Simulation summary

compound & space group & case & method & remark & result \\
\hline
decomposition of chemisorbed or physisorbed AlH(CH$_{2}$CHCH$_{2}$) to surface-bound Al(CH$_{2}$CHCH$_{2}$) and H on Al/Rh-terminated RhAl(110) & - & - & harmonic transition-state theory on r2SCAN+rVV10//rev-vdW-DF2 & the same calculation in rev-vdW-DF2 missed its lab check on barriers & log10 of the forward rate constant in s⁻¹ (200 °C) 12.9; log10 of the forward rate constant in s⁻¹ (300 °C) 12.9; log10 of the forward rate constant in s⁻¹ (400 °C) 12.9; log10 of the backward rate constant in s⁻¹ (300 °C, per site at unit coverages) 12.4 \\
aqueous cleavage of the Si-O bond of SiF2-O in the ring SiF2O(SiH2O)2 (a cluster model of strained SiO2) by HF with H3O⁺ & - & 3 further explicit waters, etchant at 1 mol/L, its parts already together, associative path & ωB97M-V/SMD//B3LYP-D4 & this method missed its lab check & electronic energy of the product complex relative to the separated reactants -48.8 kJ/mol \\
krypton–tin neutral-atom pair in isolation & - & lowest electronic state found, relative to the separate atoms & scalar-relativistic MP2 & not checked against measurements & interaction energy (1.5 Å apart) 32.81 eV; interaction energy (1.6 Å apart) 22.87 eV; interaction energy (1.8 Å apart) 11.11 eV; interaction energy (2 Å apart) 5.385 eV; interaction energy (2.2 Å apart) 2.574 eV; interaction energy (2.4 Å apart) 1.182 eV \\
AlH3(NMe3) adsorbed on Ir(111), with a quarter layer of O in fcc hollows (2×2) & - & coverage 0.98 per nm², intact & r2SCAN+rVV10 & not checked against measurements; at best metastable, as a reacted form is lower in r2SCAN+rVV10 & adsorption energy (negative if bound) -0.59 eV \\
wurtzite AlN with 25% Mg and 12.5% Ta on the cation sublattice & - & (0001) film at +3% biaxial strain, one quasi-random Al30Mg12Ta6N48 cell & r2SCAN meta-GGA & not checked against measurements & static permittivity perpendicular to c (at fixed strain) 9.47; static permittivity along c (at fixed strain) 13.05 \\
bare Ru(0001) & - & N atom (in N2; bonded to N) of reacted N2O (split into N2 (on Ru) and O (on Ru)), coverage 0.99 per nm² & PBEsol ΔSCF on r2SCAN+rVV10 geometries & not checked against measurements; other products may be lower & core-level N 1s binding-energy shift (relative to N bonded to N and O in gaseous N2O, after adding the adsorbate-free surface's work function) -8.53 eV \\
the reaction TiHNF* → TiHN* + F* on N/Ti-terminated TiN(100) & - & - & optB88-vdW//rev-vdW-DF2 & the same calculation in rev-vdW-DF2 missed its lab check & activation barrier from the adsorbed reactant 1.89 eV \\
O$_{2}$ substituting for Te in freestanding monolayer 2H-MoTe$_{2}$ & - & - & HSE06 hybrid DFT & such values missed their lab check & transition level above valence band (+1/0) -0.11 eV; transition level below conduction band (+1/0) 1.68 eV; transition level relative to the vacuum level (+1/0) -5.33 eV; transition level above valence band (0/-1) 1.32 eV; transition level below conduction band (0/-1) 0.25 eV; transition level relative to the vacuum level (0/-1) -3.89 eV \\
gaseous BHMe2 & - & name: dimethylborane & ωB97M-V//ωB97X-D3(BJ) & - & vertical ionization energy 11.26 eV; adiabatic ionization energy 10.18 eV \\
O$_{3}$(ads) on a-SiO$_{2}$, OH site density 4.1 /nm² & - & coverage 0.69 per nm², intact & rev-vdW-DF2//r2SCAN+rVV10 & the same calculation in r2SCAN+rVV10 missed its lab check; one small patch, and a learned potential made the glass; the surface is metastable, as it has a lower form & adsorption energy (negative if bound) -0.31 eV \\
elementary step CoCl$_{2}$* + Si* → CoCl* + SiCl* on Co(0001) & - & - & RPBE//rev-vdW-DF2 & the saddle is only one stage's, and another may be higher; DFT didn't follow the whole path & activation barrier from the separately adsorbed reactants 0.15 eV \\
SiC (silicon carbide) & P6$_{3}$mc & 4H polytype, in biaxial tension in (0001), equal strains in the plane, free along its normal & r2SCAN meta-GGA & - & volume change (at 24% biaxial strain) 50.2 %; volume change (at 26% biaxial strain) 54.8 % \\